## MnPt4CoNi3 (Imm2)
SevenNet-0 (machine-learned potential) results
ΔE_f: -0.10 eV per atom

## TaVPt2 (C2/m)
MS0 results
remark: doubtful: it includes the strain energy of another functional's geometry
ΔE_f: -0.72 eV per atom

## indium diiodide (Pnna)
PET-OMAD-S (machine-learned potential) results
ΔE_f: -0.63 eV per atom

## Sc6Pd2GaSn3 (I4mm)
PBEsol results
ΔE_f: -0.71 eV per atom